Simulation summary

- ZnScCrS4 (Imma), neutral Cr vacancy, Cr-rich: r2SCAN formation energy 5.9 eV
- LaZn3As3 (Pnma): r²SCAN+D4 calculated band gap 0.3 eV
- ferroelectric lithium tantalate, ion: O, by: vacancy, directions: 3: a learned potential (on structures that it relaxed and DFT didn't) migration barrier for O by vacancies in all three directions, by a learned potential 0.98 eV
- NbScC2 (R-3m): r²SCAN+rVV10 volume 12 Å³ per atom